At the r²SCAN+rVV10 level, amorphous Si54Na30Zr16 oxide (remark: a learned potential made the glass) shows a ρ of 2.850 g/cm^3, a Young's modulus E of 59.1 GPa, an average coordination number of the cations of 4.62, a mean bond distance of 1.980 angstrom and a formation energy per atom of -2.95 eV atom⁻¹.
According to r²SCAN with HSE06's shift, non-crystalline Ta2O5-TeO2 (30.5 mol% TeO2, balance Ta2O5) (remark: a learned potential made the glass) has a computed Tauc gap of 4.30 eV and a n at 633 nm of 2.131.
At the r²SCAN+rVV10 level, amorphous Si83Mg17 oxide (remark: a learned potential made the glass) shows a ρ of 2.357 g/cm^3, a Young's modulus E of 71.1 GPa, an average coordination number of the cations of 4.09, a mean bond distance of 1.697 angstrom and a formation energy per atom of -2.96 eV atom⁻¹.
At the a learned potential level, amorphous Ge14Sb9Se60.8Te16.2 shows a ρ of 4.599 g/cm^3, a number density of 30.85 atoms/nm³ and an average coordination number of 2.421.
According to r²SCAN with HSE06's shift, amorphous Hf87Al13 oxynitride with 35% N (remark: a learned potential made the glass) has a computed Tauc gap of 3.54 eV and a n at 633 nm of 2.316.
According to r2SCAN, non-crystalline ZrO2-TiO2-TeO2 (38 mol% ZrO2 and 9 mol% TiO2, balance TeO2) (remark: a learned potential made the glass) has an εs of 19.4.
According to r2SCAN, non-crystalline Ga2O3-doped ZnO (15.6 mol% Ga2O3) (remark: a learned potential made the glass) has an εs of 12.2.
According to r²SCAN with HSE06's shift, non-crystalline SiO2-P2O5-Al2O3-B2O3 (15.2 mol% P2O5, 13.9 mol% Al2O3 and 3.3 mol% B2O3, balance SiO2) (remark: a learned potential made the glass) has a computed Tauc gap of 7.40 eV and a n at 633 nm of 1.474.
According to r2SCAN, non-crystalline ZnO-MgO-In2O3-Ga2O3 (37.3 mol% MgO, 18 mol% In2O3 and 6.2 mol% Ga2O3, balance ZnO) (remark: a learned potential made the glass) has an εs of 12.5.
At the r²SCAN+rVV10 level, non-crystalline Si0.91C0.09 (density 2.293 g/cm³) (remark: a learned potential made the glass) shows a Young's modulus E of 123 GPa, a mean bond distance of 2.302 angstrom, a formation energy per atom of 0.294 eV atom⁻¹ and a pressure (−Tr(σ)/3) of -2.7 GPa.
According to r2SCAN, a-W72Al28 (remark: a learned potential made the glass) has a ρ of 14.59 g/cm^3, an average coordination number of 12.5, a mean bond distance of 2.836 angstrom and a formation energy per atom of 0.242 eV atom⁻¹.
According to r²SCAN with HSE06's shift, amorphous La52Hf33Nb15 oxide (remark: a learned potential made the glass) has a computed Tauc gap of 4.69 eV and a n at 633 nm of 2.080.
At the HSE06 level, non-crystalline Si0.74Ta0.26O1.27N0.57 (remark: a learned potential made the glass) shows a computed bandgap energy with band tails included of 3.56 eV.
According to r2SCAN, non-crystalline HfO2-Y2O3-La2O3 (23.2 mol% Y2O3 and 9.3 mol% La2O3, balance HfO2) (remark: a learned potential made the glass) has an εs of 18.7.
At the r2SCAN level, non-crystalline Ta2O5-Y2O3-SiO2 (33.3 mol% Y2O3 and 19.8 mol% SiO2, balance Ta2O5) (remark: a learned potential made the glass) shows an εs of 17.5.
At the r²SCAN with HSE06's shift level, amorphous Hf51Si49 oxide (remark: a learned potential made the glass) shows a computed Tauc gap of 5.97 eV and a n at 633 nm of 1.768.
At the r²SCAN with HSE06's shift level, non-crystalline ZrO2-HfO2-La2O3 (28.2 mol% HfO2 and 13 mol% La2O3, balance ZrO2) (remark: a learned potential made the glass) shows a computed Tauc gap of 5.25 eV and a n at 633 nm of 2.134.
At the r2SCAN level, non-crystalline In2O3-HfO2-SnO2 (24.8 mol% HfO2 and 9.9 mol% SnO2, balance In2O3) (remark: a learned potential made the glass) shows an εs of 16.8.
According to r2SCAN, amorphous Ge17S67Se16 (remark: a learned potential made the glass) has an εs of 5.54.
At the r²SCAN+rVV10 level, amorphous Al38In26Sn24Zn12 oxide (remark: a learned potential made the glass) shows a ρ of 5.412 g/cm^3, a Young's modulus E of 124 GPa, an average coordination number of the cations of 5.11, a mean bond distance of 1.994 angstrom and a formation energy per atom of -2.28 eV atom⁻¹.
At the r2SCAN level, amorphous Zr66Hf28La6 oxynitride with 17% N (remark: a learned potential made the glass) shows an εs of 23.5.
According to r2SCAN, a-Cu44Zr29Ni16B11 (remark: a learned potential made the glass) has a ρ of 7.689 g/cm^3, an average coordination number of 11.6, a mean bond distance of 2.680 angstrom and a formation energy per atom of -0.158 eV atom⁻¹.
According to r²SCAN with HSE06's shift, non-crystalline Te41Ga27Ge16Se16 (remark: a learned potential made the glass; this method failed a lab check: Tauc gap, between like materials) has a computed Tauc gap of 0.974 eV.
According to r²SCAN with HSE06's shift, non-crystalline Te43Sb22As19Ge16 (remark: a learned potential made the glass; this method failed a lab check: Tauc gap, between like materials) has a computed Tauc gap of 0.534 eV.